DFT results

O2 on the Ru/Si-terminated CsCl-type RuSi(110) surface by detailed balance with unit sticking on rev-vdW-DF2 (remark: this method missed its lab check on binding energies) -> desorption rate constant at 200 °C, log10(k/s⁻¹) 0.0, desorption rate constant at 300 °C, log10(k/s⁻¹) 2.9, desorption rate constant at 400 °C, log10(k/s⁻¹) 4.9
hydrolysis of the Si–O bond of SiF3-OGe(OH)3 (a cluster model of SiGe oxide) in aqueous solution, associative reaction in pure water with 3 more waters included explicitly by ωB97M-V/SMD//B3LYP-D4 (remark: this method missed its lab check; the change with temperature is unreliable) -> ΔG‡(80 °C, largest rise from reactants or any earlier minimum) 37.3 kJ mol⁻¹, decadic logarithm of the Eyring–Polanyi rate per bond in s⁻¹ at 80 °C in neat water 7.4, ΔG‡(160 °C, largest rise from reactants or any earlier minimum) 52.8 kJ mol⁻¹, decadic logarithm of the Eyring–Polanyi rate per bond in s⁻¹ at 160 °C in neat water 6.6